Within PBE, cubic perovskite CsCdF3 (Pm-3m) (+1.2% uniaxial strain along [001]) is found to have an elastic strain energy of 0.595 meV atom⁻¹ and an axial stress under uniaxial loading (tensile positive) of 0.799 GPa.
Sn3S5Se (Cm) (+2.25% shear strain between [100] and [010]) was studied in PBE+D3(BJ), where its elastic strain energy equals 0.715 meV atom⁻¹ and its shear stress equals 0.445 GPa.